First-principles data

## SrPd2SbAs [P4/nmm]
r2SCAN results
Fermi-level density of states g(EF) in the presence of SOC: 0.45 per eV per atom

## Gd2CoSiI2 [P3m1]
r2SCAN+rVV10 results
Fermi-level density of states g(EF) in the presence of SOC: 0.31 per eV per atom

## Ni4IrCu4 [I4/mmm]
r2SCAN results
Fermi-level density of states g(EF) in the presence of SOC: 0.99 per eV per atom
atomization energy per atom with SOC: 4.40 eV per atom

## Li6CeU2N6 [P-3]
r2SCAN results
Fermi-level density of states g(EF) in the presence of SOC: 0.37 per eV per atom

## Ti5WZn4 [P4/mmm]
r2SCAN results
Fermi-level density of states g(EF) in the presence of SOC: 0.51 per eV per atom
atomization energy per atom with SOC: 3.87 eV per atom

## TiTaNbPd [F-43m]
r2SCAN results
Fermi-level density of states g(EF) in the presence of SOC: 0.47 per eV per atom

## InTa2Se4 [Imm2]
r2SCAN+rVV10 results
Fermi-level density of states g(EF) in the presence of SOC: 0.37 per eV per atom

## Hf2NbZn3 [P4/mmm]
r2SCAN results
Fermi-level density of states g(EF) in the presence of SOC: 0.30 per eV per atom
atomization energy per atom with SOC: 3.94 eV per atom

## ScPd6Sb [P4/mmm]
r2SCAN results
Fermi-level density of states g(EF) in the presence of SOC: 0.30 per eV per atom

## LaSnTe [P4/nmm]
r2SCAN+rVV10 results
Fermi-level density of states g(EF) in the presence of SOC: 0.59 per eV per atom

## Sc2Hf4Ga3N3 [C2/c]
r2SCAN results
Fermi-level density of states g(EF) in the presence of SOC: 0.25 per eV per atom

## Na2NiIO6 [C2/m]
r2SCAN results
Fermi-level density of states g(EF) in the presence of SOC: 0.48 per eV per atom

## Sc6GeTe2 [Pnma]
r2SCAN results
Fermi-level density of states g(EF) in the presence of SOC: 0.64 per eV per atom

## MgIrP [P21/c]
r2SCAN results
Fermi-level density of states g(EF) in the presence of SOC: 0.12 per eV per atom
atomization energy per atom with SOC: 4.50 eV per atom

## Ta2FeRh [P4/mmm]
r2SCAN results
Fermi-level density of states g(EF) in the presence of SOC: 1.01 per eV per atom
atomization energy per atom with SOC: 6.44 eV per atom

## Ra2YbAg5S6 [C2/m]
r2SCAN results
Fermi-level density of states g(EF) in the presence of SOC: 0.44 per eV per atom